DFT results

Within DFT (PBEsol), the band of the symmetric Si-Cl stretch of Cl bonded to Si (one mode per cell) at the reacting site after the step SiH2Cl2(g) → SiHCl2* + H* (at the two atoms of one dimer (bare Si and bare C)) on bare silicon (001) surface with a 2×1 reconstruction (cell area 2.4 nm²) (remark: the product may have lower forms) is found to have a harm. freq. of 494 cm^-1.
Within r2SCAN+rVV10, Re/AlN(101̄0) (single adatom, bare surface) (remark: functionals disagree on its spin) is found to have a shortest adatom–N bond length at the global-minimum site of 1.86 Å, an adsorption height at the most stable site, measured from the clean surface's topmost atom of 1.57 Å, a Bader partial charge at the energetically preferred site of -0.37 e and an adatom spin moment magnitude (Hirshfeld) at the preferred adsorption site of 2.62 Bohr magnetons.
A gain peak (mostly the antisymmetric deformation of CH3 bonded to N; the higher in wavenumber of 2 such) in the infrared difference spectrum (after less before, reacting groups only, field normal to the surface, 20 cm-1 line width) of the step SiMe3(NMe2) → SiMe3* + NMe2* on uncovered (111) face of aluminum (cell area 1.1 nm²) was studied in r2SCAN+rVV10 (remark: such values missed their lab check in r2SCAN+rVV10; the product may have lower forms), where its harm. freq. equals 1496 cm^-1.
Within r2SCAN on r2SCAN+rVV10 geometries, an N atom (bonded to H, C and Si, and to Ga of the surface) of intact adsorbed SiH2(NHtBu)2 on a-InGaZnO₄ (6.9 OH/nm²) (θ = 0.43 nm⁻²) (remark: one small patch, and a learned potential made the glass; the surface is metastable, as it has a lower form; a bond of the surface opens) is found to have a Bader atomic charge q(N) in the electronic ground state of -1.42 e, a Bader charge of N with the core hole (hole charge included) of -1.32 e and a gain in QTAIM electron population of the adsorbate due to the core hole (exaggerates the charge transfer) of 0.27.
An O atom (of a hydroxyl; neighbours In at 2.26 Å (which has 5 O), In at 2.27 Å (6 O), In at 2.37 Å (6 O); H at 0.978 Å; 0.98 Å from the defect) at interstitial H (charge +1; as a hydroxyl; nearest metals In at 2.6 Å, In at 2.7 Å, In at 2.7 Å, In at 2.8 Å and In at 2.9 Å) in amorphous InZnO_x (In/Zn = 1/1) was studied in HSE06 ΔSCF on r2SCAN geometries (remark: a learned potential made the glass; without the cell's charged background, about 0.2 eV higher per unit of positive charge), where its O 1s core-level binding energy shift relative to the O average in the defect-free film equals 2.01 eV.
Within r2SCAN ΔSCF on r2SCAN+rVV10 geometries, a surface Hf atom (bonded to 5 O and H, and to Si of the adsorbate; 0.9 Å below the adsorbate-free surface's top heavy atom) beside intact adsorbed SiHMe3 on bare m-HfO₂(001) surface (θ = 0.95 nm⁻²) (remark: its lab check passed, but had no case like this; the surface is metastable, as it has a lower form; at best metastable, as a reacted form is lower; less sure for a transition metal in a compound) is found to have a hafnium 4f7/2 core-electron binding energy shift (ΔCEBE) from the same level in the substrate of 0.00 eV, a Hf 4f7/2 initial-state shift vs. the substrate line of -0.07 eV and a Hf 4f7/2 core-level shift from the substrate line (final-state part only) of 0.07 eV.
Within HSE06 hybrid DFT, Hf-site Ga near the a-HfO₂/a-InGa₃Zn₂O₈ interface (within a-HfO₂, 0.5 Å beyond interface 1, first shell of 6 O) (remark: one site in one model; shallow levels aren't counted) is found to have a stable defect charge at EF − EV = 0, with EV that of a-InGa₃Zn₂O₈ of 0.00 e and a charge state of lowest formation energy at the conduction band minimum of amorphous InGa₃Zn₂O₈ of -1 e.
Substitutional Cu on the Si site (CuSi) in 3C-SiC (space group F4̄3m) (3C polytype, charge +1, spin 1, about C3v symmetry, nucleus: Cu with 4 C at 2.00 to 2.03 Å, part of the defect and with the most spin) was studied in PBEsol on HSE06 geometries (remark: transition-metal guests' couplings missed their lab check; much of the isotropic part may be the PAW potential's error; the orbital term is left out, and may be large), where its Fermi contact contribution to the ⁶³Cu hyperfine coupling equals -65.3 MHz.
Within DFT (PBEsol), Sn-doped polar orthorhombic Hf₀.₅Zr₀.₅O₂ (Pca2₁) with Sn on 6.25% of cation sites ((111) film, -2% biaxial strain, Hf₁₅Zr₁₅Sn₂O₆₄ SQS cell, homogeneous polarization switching via Pbcm with O crossing the cation planes) (remark: not checked against measurements) is found to have a barrier height for polarization switching of 134.7 meV per formula unit, a relative energy of the reversed state (initial state = 0, dopants not redistributed) of -2.4 meV per formula unit and a half of the polarisation reversal 2P_s along the c-axis of 66.4 μC/cm².
Within rev-vdW-DF2, the band of the Si-O stretch of OH bonded to Si (mixed with the bend of OH bonded to Si; motion of the slab's own bonds; 6 modes per cell) at the reacting site before the step O-H* + SiMe2(NMe2)2 → O-SiMe(NMe2)2* + CH4 on (101)-oriented alpha-cristobalite SiO₂ with 4.9 Q3 Si-OH surface sites per nm² (cell area 1.6 nm²) (remark: such values missed their lab check in r2SCAN+rVV10) is found to have an intensity-weighted ⟨ν̃_harm⟩ of 895 cm^-1.
Within r2SCAN-D4/SMD//B3LYP-D4, H₂PO₄⁻-mediated Si–O bond scission in the SiO₂ model cluster Si(OSiH₃)₂(OH)-OH in water (3 additional explicit water molecules, 1 M etchant, associative mechanism) (remark: this method missed its lab check) is found to have a complexation free energy at 25 °C (reactant complex minus separated reactants) of 2.1 kJ mol⁻¹, a G_rel of the 1st TS (forming Si–O bond, 25 °C, zero at separated reactants) of 29.5 kJ mol⁻¹, a ΔG(INT1, adduct) at 25 °C relative to separated reactants of 26.5 kJ mol⁻¹, a ΔG‡(TS2, H transfer) measured from the separated reactants at 25 °C of 39.7 kJ mol⁻¹, a Gibbs free energy change from the separated reactants to the second intermediate, an adduct, at 25 °C of 39.8 kJ mol⁻¹ and a ΔG‡ for Si-O bond cleavage via TS3 measured from the separated reactants at 25 °C of 42.6 kJ mol⁻¹.
An O atom (neighbours In at 2.05 Å (which has 5 O), In at 2.21 Å (6 O), In at 2.21 Å (5 O)) in amorphous InZnO_x (In/Zn = 5/1) (pristine, quenched model 7, 1 eV broadening, energies calibrated against the measured ZnO peak) was studied in r2SCAN with half a core hole (remark: not checked against measurements; a learned potential made the glass), where its maximum cross-section σ_max of the 1st of 3 O K-edge absorption peaks equals 1.18 Mb, its X-ray absorption cross-section σ at the 2nd of 3 O K-edge peaks equals 0.87 Mb and its σ_abs at the 3rd of 3 O K-edge peaks equals 0.77 Mb.
the reaction Ti(N(CH3)2)2Cl2* + H* → Ti(N(CH3)2)Cl2* + HN(CH3)2* on Al-terminated γ-TiAl(110) precovered with 6.6 H per nm² (surface cell area 1.37 nm²) was studied in harmonic transition-state theory on r2SCAN+rVV10//rev-vdW-DF2 (remark: the same calculation in rev-vdW-DF2 missed its lab check on clean surfaces' barriers; the energy of spin polarization is rev-vdW-DF2's; the layer rearranges into a lower form than its reference; the layer has a lower arrangement that the search missed; the barrier may be too low, as DFT didn't follow the whole path; DFT didn't follow the whole path; the slab's lower magnetic state isn't used; may be too fast, as any rise to the separated fragments isn't counted), where its log10(kf/s⁻¹) at 200 °C, per site at unit coverages equals -7.3, its log10(kf/s⁻¹) at 300 °C, per site at unit coverages equals -3.6 and its log10(kf/s⁻¹) at 400 °C, per site at unit coverages equals -1.0.
The open [112̄] step on the (111) surface of NiSi₂ (C1 (fluorite) structure, non-reconstructed stepped (375) surface, whole Si-Ni-Si sandwich outermost, one-layer steps between 9.5 Å terraces, energetically most favourable edge in PBEsol halfway between the chemical potential limits, edge coordination down to 5 at Si, surplus of 1 Si per step period over crystal and terraces) was studied in LDA on rescaled PBEsol geometries (remark: the same calculation in r2SCAN+rVV10 missed its lab check), where its step energy per repeat unit at the midpoint of the pure-element chemical potential limits equals 1226 meV, its formation energy per unit length of step edge (chemical potentials centered between the pure-element bounds) equals 186.6 meV/Å, its step formation energy per period in the Ni-rich limit (μ_Ni of pure Ni) equals 1571 meV and its step formation energy per period in the Si-rich limit (μ_Si of pure Si) equals 880 meV.
Substitutional La on the Zr site paired with substitutional Ti on the Zr site (LaZr–TiZr) in monoclinic ZrO₂ (charge -2, spin 1/2, about C1 symmetry, nucleus: O with 1 Ti at 1.92 Å, 1 Zr at 2.05 Å and 1 La at 2.27 Å, 1.92 Å from the atom with the most spin) was studied in HSE06 hybrid DFT, where its principal component of A(¹⁷O) with the smallest absolute value equals -0.63 MHz, its principal component of A(¹⁷O) with the second-largest magnitude equals 5.45 MHz, its ¹⁷O A-tensor eigenvalue of largest magnitude equals 8.41 MHz and its core-polarization contribution to the ¹⁷O isotropic hyperfine coupling constant equals -0.24 MHz.
Within rev-vdW-DF2, the reaction IrCp(CO)2* → IrCp(CO)* + CO* on Ir(111) precovered with 5.6 NH per nm² (1.61 nm² cell) (remark: the layer has a lower arrangement that the search missed; counts from the reactant's rearranged layer; the top may be too high, as its layer is in a higher form than the reactant's; the search may have missed a lower arrangement of the layer) is found to have a breaking Ir-C bond distance at the TS of 3.00 Å, an imaginary frequency of the transition state (magnitude, rigid slab) of 52 cm^-1, a net QTAIM charge on the adsorbate in the transition state of -0.26 e and a zero-point energy contribution to the forward activation barrier of 0.00 eV.